Calculated properties

r²SCAN on r²SCAN+rVV10 geometries predicts that a surface Si atom (bonded to 3 Si, and to O of the adsorbate; 0.4 Å below the adsorbate-free surface's top heavy atom) beside intact adsorbed acetone on clean Si(100)-p(2×2) with buckled dimers (0.85 nm⁻² coverage) has a Bader atomic charge q(Si) in the electronic ground state of 0.87 e and a Bader charge of Si with the core hole (hole charge included) of -0.29 e.
r2SCAN meta-GGA gives silicon diffusion by exchange with a vacancy in diniobium nitride in #162 (substituting for Nb, as a complex with a vacant Nb site) a Q_B(Si, TS) from Bader charge analysis of -0.21 e, a transition-state silicon magnetic moment of 0.0 μ_B, a saddle-point relaxation volume of -3.8 Å³, a shortest Si-N interatomic distance at the saddle point of 2.08 angstrom and a shortest Si-Nb interatomic distance at the saddle point of 2.51 angstrom.